| Crystal | Case | Method | Remark | BE(Hf 4f7/2) relative to E_vac of the surface prior to adsorption (single-line experimental calibration) [eV] |
|---|---|---|---|---|
| bare m-HfO₂(1̄11) surface | surface Hf atom (bonded to 6 O, and to O of the adsorbate; 1.1 Å below the adsorbate-free surface's top heavy atom) beside intact adsorbed SiMe3(OMe), coverage 0.76 per nm² | PBEsol ΔSCF on r2SCAN+rVV10 geometries | its lab check passed, but had no case like this; its calibration, in a metal, may not carry over; less sure for a transition metal in a compound | 21.55 |